DFT results

Task: estimate the DFT-HSE06 result for interstitial H near Si3N4-covered polar faces of Al0.25Ga0.75N (5.0 Å into the amorphous Si3N4 from interface 1, the metal face, (0001), of Al0.25Ga0.75N against Si3N4, bonded to 1 N at charge +1, bonded to 1 Si at charge -1) (remark: one site in one model; its depth differs with its charge; this method missed its lab check).
Answer: transition level above valence band of Al0.25Ga0.75N (+1/-1) 3.21 eV, transition level below conduction band of Al0.25Ga0.75N (+1/-1) 0.51 eV, transition level above valence band of amorphous Si3N4 (+1/-1) 2.67 eV and transition level below conduction band of amorphous Si3N4 (+1/-1) 1.77 eV

Task: estimate the DFT-HSE06 result for an N DB with three Ga back bonds near the Al2O3/(0001) Al0.25Ga0.75N interface (1.2 Å into the Al0.25Ga0.75N from its (000-1) nitrogen-face interface with Al2O3 (interface 2)) (remark: one site in one model; this method failed its lab check on Si and SiC).
Answer: transition level above valence band of Al0.25Ga0.75N (0/-1) 1.53 eV, transition level below conduction band of Al0.25Ga0.75N (0/-1) 2.19 eV, transition level above valence band of amorphous Al2O3 (0/-1) 2.56 eV and transition level below conduction band of amorphous Al2O3 (0/-1) 2.88 eV